First-principles data

We ran HSE06 hybrid DFT on the N interstitial (N$_\text{i}$) in α-Al$_{2}$O$_{3}$ (charge +1, spin 1, about C1 symmetry, nucleus: Al with 6 O at 1.79 to 1.99 Å, 2.4 Å from the atom with the most spin) (remark: a lower, rearranged state exists; the ground state is unsure) and found that its aluminum-27 nuclear quadrupole coupling eQV_zz/h is 5.34 MHz, its asymmetry parameter of the electric-field-gradient (EFG) tensor is 0.69, its Voronoi spin population of the atom is 0.006 electrons, its net s-electron spin within the atom's projector augmented-wave sphere is 0.002 electrons, its PAW-sphere p spin population of the atom is 0.002 electrons and its N$_{d}$↑ − N$_{d}$↓ in the atom's PAW sphere is 0.003 electrons.